Computed values

formula	symmetry	case	theory	remark	result
Ti4AuZn(110) surface	P4/mmm, tetragonal	6.4 Å film	r2SCAN	-	N(E) within ~0.2 eV of EF 1.516 states/eV per atom
MgAu2Ga(10-10) surface	P63/mmc, hexagonal	11.4 Å film	r2SCAN+SOC	-	N(E) within ~0.2 eV of EF 0.323 states/eV per atom
TiBi	P4/nmm, tetragonal	-	r2SCAN	-	N(E) within ~0.2 eV of EF 0.698 states/eV per atom; Fermi-surface average of vF 4.570 10⁵ m/s
La5Ag3(110) surface	P4/mmm, tetragonal	5.3 Å film	vdW-DF2	-	N(E) within ~0.2 eV of EF 1.475 states/eV per atom
La6Co2N(010) surface	C2/m, monoclinic	3.8 Å film	PBEsol	-	N(E) within ~0.2 eV of EF 1.299 states/eV per atom
CaMgIn	Pnma	(001) surface, 13.1 Å film	PBEsol	-	N(E) within ~0.2 eV of EF 0.734 states/eV per atom
Pt2Ag3	R-3m	(10-11) surface, 7.2 Å film	PBEsol	-	N(E) within ~0.2 eV of EF 0.533 states/eV per atom
Zr2VC(11-20) surface	P63/mmc, hexagonal	6.4 Å film	r2SCAN	doubtful	N(E) within ~0.2 eV of EF 0.597 states/eV per atom; spin polarisation of the electronic states near the Fermi level 28.66 %; largest atomic spin magnetic moment 2.560 Bohr magnetons